Computed values

At the r²SCAN on r²SCAN+rVV10 geometries level, a surface Ir atom (bonded to 9 Ir, and to N of the adsorbate; 0.1 Å above the adsorbate-free surface's top heavy atom) beside intact adsorbed pyridine on bare Ir(111) (coverage 0.98 per nm²) shows an initial-state Bader charge of Ir (no core hole) of 0.14 e and a Bader charge on Ir in the core-hole state, including the charge of the hole of -0.02 e.